At the RPBE//r2SCAN+rVV10 level, the reaction SiH4(g) → SiH3* + H* (dissociative adsorption) at the two atoms of one dimer (bare Si and bare Si) on bare Si0.25Ge0.75(001)-2×1 surface, epitaxially strained to silicon (−3.0%) (2.36 nm² simulation cell) (remark: r2SCAN+rVV10 missed its lab check on barriers; one random arrangement of the alloy) shows an activation barrier from the adsorbed state of 0.36 eV, a TS energy vs. separated reactants of 0.44 eV, an activation energy for the back reaction of 1.98 eV and an overall energy barrier (largest rise from any state to a later one) of 0.44 eV. At the harmonic transition-state theory on optB88-vdW//rev-vdW-DF2 level, NH2(ads) → NH(ads) + H(ads) on the Co(0001) surface (remark: the same calculation in rev-vdW-DF2 missed its lab check on barriers) shows a log10 of the forward rate constant in s⁻¹ at 200 °C of 6.6, a log10 of the forward rate constant in s⁻¹ at 300 °C of 7.7, a log10 of the forward rate constant in s⁻¹ at 400 °C of 8.5 and a log10 of the reverse rate constant in s⁻¹ at 300 °C, per site at unit coverages of 3.5. According to r2SCAN on r2SCAN+rVV10 geometries, a free-standing (101) slab of polar orthorhombic (Pca21) Hf0.5Zr0.5O2 with 6 cation layers (spontaneous polarization along c, Hf/Zr/Hf/Zr plane sequence, 3 H2O/37 Å² adsorbed on each face, 1 H⁺/37 Å² shifted from the + face to the − face) (remark: not checked against measurements) has a specific surface energy (mean of both faces, relative to the crystal and free H2O at 0 K) of -0.1 J/m², an energy measured from the monoclinic (P21/c) bulk and a reservoir of free H2O at 0 K of -2.4 meV per cation, an energy of the parent bulk crystal relative to the bulk monoclinic (P21/c) phase of 54.6 meV per cation and a ΔE_ads per cell for H2O on the clean film (negative for exothermic adsorption) of -9.248 eV. At the PBE0-D3(BJ) level, the gas-phase reaction cyclo[C(CH3)(SiCl3)CHCHCHCH] → cyclo[C(SiCl3)CHCHCHCH] + CH3 (remark: not checked against measurements) shows a molar reaction enthalpy at 298 K of 292.1 kJ/mol and a ΔS at 298 K and 1 bar of 184 J/(mol K). At the r²SCAN level, HP-LaPdSn (crystal structure from r2SCAN) shows an average carrier speed at the Fermi level of 4.14 ×10⁵ m/s. According to scalar-relativistic CCSD(T), an isolated neutral O–Hf atom pair (lowest-energy state found, separate α and β spatial orbitals) (remark: unlike r2SCAN's) has a net unpaired electron count at an internuclear distance of 0.4 Å of 0.00, a net unpaired electron count at an internuclear distance of 0.6 Å of 2, a net unpaired electron count at an internuclear distance of 0.7 Å of 2, a net unpaired electron count at an internuclear distance of 0.8 Å of 2 and a net unpaired electron count at an internuclear distance of 1 Å of 0.00. According to r2SCAN+rVV10//rev-vdW-DF2, CH2CHCH2/RhSi(011) adlayer system with Si termination (MnP-type, b < a < c) (periodic surface cell of 1.58 square nanometres) (remark: not checked against measurements; lies above a mixture of thinner and denser layers in rev-vdW-DF2) has an integral formation energy per adsorbate at 6.9 nm⁻², CH4(g)/H2(g) references of 3.27 eV. According to r2SCAN+rVV10, Pca2₁ HfO2:N (3.12% anion-site substitution, 1.56% of O sites vacant for charge compensation) (Hf32O61N2 cell relaxed to zero stress, spatially uniform P reversal passing through the tetragonal configuration) (remark: this method missed its lab check; real films switch at far lower fields) has an intrinsic coercive field from the maximum slope of the switching path, forward of 17.4 MV/cm and a backward-switching intrinsic E_c, from the steepest gradient of the energy–polarization path of 14.2 MV/cm. At the PBEsol + Boltzmann transport with a constant mean free path level, CaNiH3 (Pm-3m) (r2SCAN structure) (remark: the same calculation in r2SCAN missed its lab check) shows an apparent carrier density 1/(e·abs(⟨R_H⟩)) at 295 K of 4.00 ×10²² cm⁻³ and a carrier Hall mobility normalised to a mean free path of 1 nm at 295 K of 1.18 cm²/Vs. According to optB88-vdW//rev-vdW-DF2, (CH3)3CN(ads) on W(110) (remark: the same calculation in rev-vdW-DF2 missed its lab check) has a formation energy E_f with respect to gaseous CH4, NH3 and H2 of 0.48 eV. At the HSE06 on r2SCAN geometries level, one impact of a neutral 25 eV Ar atom on rearranged form of amorphous Si3N4 with NH2 and NH (incident along the normal, on a line that passes 1.12 Å from N 4.2 Å below the top and 0.41 Å from Si 5.2 Å below the top, slab at 0 K, at the moment of the greatest force on the projectile) (remark: not checked against measurements; one trajectory, not a mean; a learned potential made the glass) shows a relative potential energy (reference: substrate at rest, projectile far from the surface) of 8.37 eV. According to B2GP-PLYP-D3(BJ)//ωB97X-D3(BJ), the gas-phase dissociative ionization e⁻ + GeCl4(py) → GeCl4⁺ + pyridine + 2 e⁻ (py: pyridine) (remark: not checked against measurements) has a thermochemical onset at 0 K of 11.54 eV. At the r2SCAN+rVV10 level, rock-salt GaN doped with 4.17 at.% Er (cation basis) (zero external stress, random alloy modelled by one Ga46Er2N48 SQS) shows an average Bader charge per Ga atom of 1.75 e, an average Bader charge per Er atom of 1.98 e and an average Bader charge per N atom of -1.75 e. According to ωB97M-V//PBE0-D3(BJ), the gas-phase reaction Nb(NtBu)Cl3 → Nb(NtBu)Cl2 + Cl (remark: not checked against measurements) has a bond dissociation enthalpy at 298 K of 439.8 kJ/mol, a Δ_rG (298 K, 1 bar) of 391 kJ/mol, a Δ_rG (500 K, 1 bar) of 357 kJ/mol and a Δ_rG (700 K, 1 bar) of 323 kJ/mol. According to r2SCAN ΔSCF on r2SCAN+rVV10 geometries, a surface O atom (bonded to Si, and to Hf of the adsorbate; 0.2 Å below the adsorbate-free surface's top heavy atom) beside the adsorbed product of the step O-Hf(C5H5)(NMe2)2* + O3 → O-Hf(C5H5)(NMe2)(NMeCH2-OOOH)* (earlier: HfCp(NMe2)3 binds at O-H and loses NMe2 as HNMe2) on α-cristobalite SiO2(101) with 4.9 single silanols per nm² (coverage 0.61 per nm²) (remark: its lab check passed, but had no case like this; the product may have lower forms) has an O 1s core ionization energy (relative to the vacuum level of the surface with no adsorbate, calibrated using one experimental peak) of 536.68 eV, an O 1s core-level shift with respect to the substrate line of -1.30 eV, an initial-state component of the O 1s binding energy shift with respect to the substrate line of -0.54 eV and a final-state term of ΔE_B(O 1s) relative to the substrate peak of -0.76 eV. At the HSE06 on r2SCAN geometries level, an In atom (neighbours O at 2.04, 2.14, 2.18, 2.19 and 2.20 Å; nearest metal In at 3.23 Å; 2.89 Å from the defect) at interstitial H (charge +1; as a hydroxyl; nearest metals In at 2.5 Å, In at 2.5 Å, In at 2.7 Å, In at 2.8 Å and In at 2.9 Å) in In2O3 in the amorphous state (remark: such values missed their lab check, which had only other elements; a learned potential made the glass) shows a ¹¹⁵In NMR quadrupolar coupling parameter C_Q of 299 MHz and a quadrupolar asymmetry parameter η_Q of 0.56. At the B2GP-PLYP-D3(BJ)//ωB97X-D3(BJ) level, I⁻ production by DEA to gas-phase CHF2I with CHF2 as the neutral fragment (remark: not checked against measurements) shows a thermochemical onset at 0 K of -0.78 eV. According to LDA, a superlattice of alternating rutile TiO2 and HfO2 layers in the (110) orientation (1 and 3 cation planes in turn, stress-free, space group Pm, the ideal rutile cell's axes a ≤ b, single domain at 0 K and fixed strain) (remark: the same calculation in r2SCAN+rVV10 missed its lab check; the cell is polar, so this may be a frozen ferroelectric's response; undoped rutile TiO2 comes out much too soft) has a smallest principal component of the static permittivity tensor of 28.8, an intermediate principal component of the diagonalized static dielectric tensor of 31.3 and a static relative permittivity ε_r (maximum principal value) of 45.1. At the r2SCAN-D4//PBE0-D3(BJ) level, the gas-phase reaction BiF3 + NH3 → BiF2(NH2) + HF (remark: not checked against measurements; the saddle lies below the separated products; the barrier from the reactants' complex may be much higher) shows a ΔH^‡ at 298 K for one step, referenced to isolated reactants of 1.5 kJ/mol. According to rev-vdW-DF2, the band of the bend of SiH bonded to three Si (the higher in wavenumber of 2 such; 2 modes per cell) at the reacting site after the step Si2H6(g) → SiH3* + SiH3* (at two bonded surface atoms (bare Ge and bare Ge)) on otherwise H-saturated Si(110) surface (slab model with a cell area of 1.3 nm²) (remark: the product may have lower forms) has a harmonic freq. (intensity-weighted avg.) of 631 cm-1. At the transition-state theory on RPBE//r2SCAN+rVV10 level, the reaction NH3(g) → NH2* + H* (dissociative adsorption) at neighbouring atoms of two dimers in one row (bare Ge and bare Ge) on clean (001) surface of silicon with 2×1 periodicity (2.36 nm² simulation cell) (remark: r2SCAN+rVV10 missed its lab check on barriers; a state with two lone dangling bonds may have a lower, spin-polarized form; the adsorbed state is at another site) shows a log10 of the rate coefficient in s⁻¹ for crossing the barrier out of the adsorbed state at 400 °C of 1.4, a log10 of the rate coefficient in s⁻¹ for crossing the barrier out of the adsorbed state at 600 °C of 4.0, a log10 of the rate coefficient in s⁻¹ for crossing the barrier out of the adsorbed state at 800 °C of 5.6 and a log10 of the rate coefficient in s⁻¹ for crossing the barrier out of the adsorbed state at 1000 °C of 6.7. At the LAK on r2SCAN geometries level, a Zn atom (neighbours O at 1.92, 2.00 and 2.01 Å; H at 1.75 Å; nearest metal In at 2.96 Å; 1.75 Å from the defect) at interstitial H (charge -1; as H on metal; nearest metals Zn at 1.7 Å, In at 2.1 Å, Zn at 2.9 Å, Ga at 3.0 Å and In at 3.2 Å) in InGaZnO4 in the amorphous state (remark: such values missed their lab check; a learned potential made the glass; usually not the lowest form at this charge; includes a lasting rearrangement of the glass; the sign means little, as η is near 1) shows an electric quadrupole interaction constant C_Q(⁶⁷Zn) of 27.4 MHz and a quadrupolar asymmetry parameter η_Q of 0.97. According to r2SCAN + T-matrix and Boltzmann transport, a substitutional nitrogen impurity at the oxygen site (N_{O}) in rutile GeO2 (P42/mnm) (neutral defect, S = 1/2, concentration 1 × 10²⁰ cm⁻³, directionally averaged) (remark: this method missed its lab check; leaves out scattering by the defect's spin or reorientation) has a κ_L (300 K, boundary MFP 20 nm) of 15.0 W m-1 K-1, a κ_L (300 K, boundary MFP 100 nm) of 27.6 W m-1 K-1 and a κ_L (300 K, boundary MFP 1000 nm) of 42.6 W m-1 K-1. According to r²SCAN, Co migration by the interstitial mechanism in monoclinic HfO2 (P21/c) (path: the lowest for long-range travel along one line, charge +2) (remark: a change of spin could lower the barrier; a rival form or path lies close; the supercell may bias an open shell's anisotropy; a doubtful electronic state; not checked against measurements) has a migration barrier at a hydrostatic volumetric strain of -1.5% of 3.488 eV, a migration barrier at a hydrostatic volumetric strain of +1.5% of 3.245 eV, a migration barrier E_m (ε_biaxial = -2%, (001) plane) of 3.471 eV, a migration barrier E_m (ε_biaxial = +2%, (001) plane) of 3.249 eV, a migration barrier E_m, uniaxially stressed along [100] to -1% strain of 3.385 eV and a migration barrier E_m, uniaxially stressed along [100] to +1% strain of 3.342 eV.